DFT (PBEsol) predicts that GaAlB2As3P [Pm] has a Vickers hardness (empirical estimate) of 9.928 GPa, a longitudinal speed of sound in a polycrystal of 6.418 km/s, a transverse speed of sound in a polycrystal of 3.842 km/s and an elastic Debye temperature of 488.1 K.
PET-OMAD-S (machine-learned potential) gives gallium phosphide a Vickers hardness (empirical estimate) of 6.812 GPa, a longitudinal speed of sound in a polycrystal of 5.773 km/s, a transverse speed of sound in a polycrystal of 3.294 km/s and an elastic Debye temperature of 400.8 K. As measured, it has a Knoop hardness of 964 kgf/mm², or 9.45 GPa (zincblende), a longitudinal speed of sound of 6.32 km/s (298 K), a transverse speed of sound of 3.75 km/s and a Debye temperature of 446 K (300 K).
DFT-LDA predicts that AlGaAsSb [Cc] has a Vickers hardness (empirical estimate) of 5.752 GPa, a longitudinal speed of sound in a polycrystal of 4.863 km/s, a transverse speed of sound in a polycrystal of 2.798 km/s and an elastic Debye temperature of 316.2 K.
DFT (PBEsol) predicts that GaAl4P2N3 [C2] has a Vickers hardness (empirical estimate) of 11.17 GPa, a longitudinal speed of sound in a polycrystal of 8.351 km/s, a transverse speed of sound in a polycrystal of 4.674 km/s and an elastic Debye temperature of 645.5 K.
DFT (PBEsol) gives BGaP₂ [Cm] a Vickers hardness (empirical estimate) of 12.41 GPa, a longitudinal speed of sound in a polycrystal of 7.660 km/s, a transverse speed of sound in a polycrystal of 4.634 km/s and an elastic Debye temperature of 612.2 K.
DFT (PBEsol) predicts that As₂GaIn₅N₄ [P1] has a Vickers hardness (empirical estimate) of 6.008 GPa, a longitudinal speed of sound in a polycrystal of 4.877 km/s, a transverse speed of sound in a polycrystal of 2.470 km/s and an elastic Debye temperature of 314.4 K.
DFT (PBEsol) gives In4AlSbP4 [Imm2] a Vickers hardness (empirical estimate) of 4.766 GPa, a longitudinal speed of sound in a polycrystal of 4.754 km/s, a transverse speed of sound in a polycrystal of 2.596 km/s and an elastic Debye temperature of 291.1 K.
DFT (PBEsol) predicts that AsGa₄P₂Sb [I4̄] has a Vickers hardness (empirical estimate) of 6.638 GPa, a longitudinal speed of sound in a polycrystal of 5.121 km/s, a transverse speed of sound in a polycrystal of 2.984 km/s and an elastic Debye temperature of 348.6 K.
DFT (PBEsol) predicts that Al₃GaIn₂P₆ [P1] has a Vickers hardness (empirical estimate) of 6.299 GPa, a longitudinal speed of sound in a polycrystal of 6.144 km/s, a transverse speed of sound in a polycrystal of 3.413 km/s and an elastic Debye temperature of 404.6 K.